1. α-cristobalite SiO2(101) with 4.9 single silanols per nm², reaction O-Sn(NMe2)3* + H → O-Sn(NMe2)2* + HNMe2 (ligand's removal by a hydrogen atom; following O-H* + Sn(NMe2)4 → O-Sn(NMe2)3* + HNMe2; the grafted Sn is bonded to one O of the surface), 1.63 nm² cell: r²SCAN+rVV10 (remark: not checked against measurements; a barrierless path may exist; a lower path may exist; the surface has already gained unpaired spins) activation barrier relative to the adsorbed state 0.93 eV, ΔE‡_overall, largest rise from any state to a subsequent one, desorption step included 0.93 eV
2. Si(001)-(2×1):Cl surface, apart from the reacting sites, reaction B2H6(g) → BH3* + BH3(g) (dissociative adsorption) at the two atoms of one dimer (bare Si and bare Si), surface cell area 2.36 nm²: HSE06-D3(BJ)//r²SCAN+rVV10 with a ωB97M-V cluster correction (remark: r2SCAN+rVV10 missed its lab check on barriers; the saddle covers only part of the step) activation barrier relative to the adsorbed state 0.41 eV, energy of the transition state above the separated reactants -0.08 eV, ΔE‡_overall, largest rise from any state to a subsequent one, desorption step included 0.41 eV